Computed values

| formula | symmetry | system | theory | remark | result | measured |
|---|---|---|---|---|---|---|
| Ti3P-type Nb3Si | P4_2/n, No. 86 | - | r2SCAN | - | electronic DOS in a window of about ±0.4 eV centered on the Fermi energy 0.653 states/eV per atom | - |
| NbTa3TiC5 | Imm2, No. 44 | +1.5% strain along the [001] axis, no transverse cell relaxation | PBE | - | average nearest-neighbor distance 2.220 Å; distance from tantalum to the closest atom in its first coordination shell 2.222 Å; distance from tantalum to the furthest atom in its first coordination sphere 2.259 Å | - |
| Hf11MgSi8 | P4/m, No. 83 | - | PBE | - | electronic DOS in a window of about ±0.4 eV centered on the Fermi energy 0.583 states/eV per atom | - |
| rock-salt ErS | - | - | PBEsol | not the ground state | net magnetic moment μ 1.11 μB/atom | - |
| Mo4SSe4Te3 | P3m1, No. 156 | - | r²SCAN+rVV10 | - | second-order elastic constant C44 15.87 GPa; νH 0.212 | - |
| cubic ZrBaO3 | Pm-3m, No. 221 | -2.25% biaxial strain parallel to (001) | PBE | - | crystallographic density Dx 6.240 g/cc; average nearest-neighbor distance 2.257 Å; distance from zirconium to the closest atom in its first coordination shell 2.070 Å; distance from zirconium to the furthest atom in its first coordination sphere 2.146 Å; strain component in the direction normal to (001) 1.323 % | unstrained ZrBaO3 (cubic, Pm-3m): density 6.26 g/cm³ (theoretical (X-ray) density) |
| ScNbO4 | P-4m2 | on the lattice of AlNbO4 | PBE | - | average nearest-neighbor distance 1.984 Å; average nearest-neighbor distance at the 4-coordinate Sc site 2.022 Å | - |
| SnBaP2O8 | C2/m, No. 12 | +1.6% [001] uniaxial strain | LDA | doubtful: it includes the strain energy of another functional's geometry | strain energy Es 2.223 meV per atom | - |
| ScSbSeTe2 | - | two-dimensional structure, in-plane strain: +1%, biaxial | r2SCAN | doubtful | CBM depth below vacuum 4.22 eV | - |
| Sn8CuNi | C222, No. 21 | - | PBEsol | - | crystallographic density Dx 7.828 g/cc; average nearest-neighbor distance 2.702 Å; length of lattice vector a 6.285 Å; cell length b 11.50 Å; c-axis lattice parameter 6.294 Å; average nearest-neighbor distance at the 8-coordinate Cu site 2.765 Å | - |
| GeSe | - | two-dimensional structure, ε = +2.25% along the shortest lattice translation, zero transverse strain | PBE | without LO-TO splitting | highest Γ-point phonon frequency 235 cm-1 | - |
| Fe3Pd2 | R-3m, No. 166 | - | MACE-MPA-0 (machine-learned potential) | without LO-TO splitting | highest Γ-point phonon frequency 218 cm-1 | - |
| RuPdNi2Ge4 | Pm | +2.25% biaxial strain in the (100) plane, other dimensions held | LDA | - | electronic DOS in a window of about ±0.2 eV centered on the Fermi energy 0.432 states/eV per atom | - |
| WTaN2 | P-6, No. 174 | - | optB88-vdW | - | theoretical Eg 0.00 eV | - |
| TiHfSr2O6 | I4/m, No. 87 | (001)-plane biaxial strain: -1.5%, cell clamped out of plane | PBEsol | doubtful | average electron effective mass 0.78 mₑ | - |
| CuAgCo2 | P2/m, No. 10 | +2.25% biaxial strain parallel to (001) | PBEsol | - | net magnetic moment μ 0.83 μB/atom | - |